1. In₄Al₃P₆Sb [R3m], cell parameters taken from In₄Ga₃P₆Sb: r2SCAN calculated E_gap 0.87 eV